{"formula": "Cu2InScO4", "sg": "C2/m", "xc": "PBEsol", "remark": "without LO-TO splitting", "highest optical phonon frequency at Γ [cm-1]": 676}
{"formula": "MnRhPtIn", "sg": "F-43m", "xc": "PET-OMat-S (machine-learned potential)", "formation enthalpy [eV per atom]": -0.38}
{"formula": "K2CaCl4", "sg": "C2/m", "xc": "HSE06", "calculated minimum direct energy gap [eV]": 6.475}
{"formula": "RuZnGa2", "sg": "P4/mmm", "xc": "r2SCAN", "remark": "doubtful: it relaxed to a cell whose proportions differ from the given one's by over 8%", "formation enthalpy [eV per atom]": -0.09}